DFT results

Ge, H in an interstitial position; HSE06 hybrid DFT; shortest H–Ge separation, defect charge +1 1.66 Å; shortest H–Ge separation, defect charge -1 1.68 Å
*CH3C(CH2)C(CH2)(CH3)O → *CH3C(CH)C(CH2)(CH3)O + *H over Ru(0001); rev-vdW-DF2 (remark: not checked against measurements); reaction energy relative to isolated adsorbed species, without coadsorbate interactions -0.32 eV
SiHCl3 adspecies on the Si termination of Mo5Si3(110); r2SCAN+rVV10//rev-vdW-DF2 (remark: the same calculation in rev-vdW-DF2 missed its lab check); adsorption energy E_ads (negative = bound) -0.41 eV; reaction energy to form it from the gases HCl, SiH4 and H2 -2.94 eV
*CH2F2 → *CHF2 + *H over Rh(111); r2SCAN+rVV10//rev-vdW-DF2 (remark: the same calculation in rev-vdW-DF2 missed its lab check; the slab's lower magnetic state isn't used); E_a from the adsorbed reactant 0.61 eV; TS energy vs. gas-phase reactant 0.27 eV